r2SCAN gives PdNi2Ga (P4/mmm) an a-axis length of 3.649 Å, a c of 3.711 Å, a density of 9.864 g/cc and a mean NN distance of 2.580 Å. PBEsol gives Rh5Ni (P4/mmm, no. 123) an a-axis length of 2.663 Å, a c of 11.01 Å, a density of 12.19 g/cc and a mean NN distance of 2.607 Å. In experiments on unstrained AgAlO2 (R-3m), a = 2.89, c = 18.27 Å. r2SCAN predicts that delafossite AgAlO2 (R-3m) (-1% biaxial strain in the (0001) plane) has an a-axis length of 2.851 Å, a c of 18.43 Å, a density of 6.409 g/cc, a mean NN distance of 1.957 Å, a minimum distance from O to its nearest neighbors of 1.906 Å and a maximum first-shell bond length around oxygen of 2.110 Å. HSE06+D3 predicts that H5NBr2 (Imm2) (at 6 GPa) has an a-axis length of 5.422 Å, a lattice parameter b of 5.449 Å, a c of 6.791 Å, a density of 2.961 g/cc, a mean NN distance of 1.263 Å and a minimum distance from Br to its nearest neighbors of 1.478 Å. r2SCAN predicts that CdScAsSe (R3m) has an a-axis length of 4.327 Å, a c of 21.11 Å, a density of 4.530 g/cc, a mean NN distance of 2.606 Å and a mean separation ⟨d⟩ between selenium and its 4 closest neighbors of 2.679 Å. r2SCAN gives Pb2CdSnS4 (Pmm2, no. 25) an a-axis length of 4.074 Å, a lattice parameter b of 5.854 Å, a c of 8.232 Å, a density of 6.545 g/cc and a mean NN distance of 2.822 Å. r2SCAN gives Y2AgC (R-3m, no. 166) an a-axis length of 3.683 Å, a c of 21.52 Å, a density of 5.865 g/cc and a mean NN distance of 2.654 Å. r2SCAN gives BaSrPCl (R3m, no. 160) an a-axis length of 4.539 Å, a c of 22.04 Å, a density of 3.691 g/cc and a mean NN distance of 3.116 Å. r2SCAN gives ordered Cd0.5Hg0.5S (C2, no. 5) (+1.2% biaxial strain in the (010) plane) an a-axis length of 20.56 Å, a lattice parameter b of 4.038 Å, a c of 7.125 Å, a density of 6.768 g/cc, a mean NN distance of 2.442 Å and a maximum first-shell bond length around sulfur of 2.785 Å. r2SCAN predicts that ordered Cs0.5Li0.5CuBr2 (I222, no. 23) (-0.5% uniaxial strain along [100]) has an a-axis length of 6.641 Å, a lattice parameter b of 8.490 Å, a c of 9.157 Å, a density of 3.773 g/cc, a mean NN distance of 2.478 Å and a minimum distance from Li to its nearest neighbors of 2.550 Å. PBEsol predicts that LaGa2Al2 (Fmmm, no. 69) has an a-axis length of 5.975 Å, a lattice parameter b of 5.979 Å, a c of 11.11 Å, a density of 5.564 g/cc, a mean NN distance of 2.691 Å and a mean separation ⟨d⟩ between gallium and its 5 closest neighbors of 2.585 Å. When unstrained CsPbBr3 (orthorhombic, Pnma) is measured, the density is 4.86 g/cm³. HSE06 gives CsPbBr3 (R-3c) (+1.5% biaxial strain in the (0001) plane) an a-axis length of 8.583 Å, a c of 19.72 Å, a density of 4.591 g/cc, a mean NN distance of 3.167 Å, a minimum distance from Pb to its nearest neighbors of 3.025 Å and a maximum first-shell bond length around lead of 3.025 Å.